[r2SCAN] Ca6Zn2N in Fm-3m: real part of the dielectric function at 633 nm = -2.4, Im(ε) at 633 nm = 9.0
[r2SCAN] MgCo6Zn6 in Immm: average volume per atom = 13.2 Å3/atom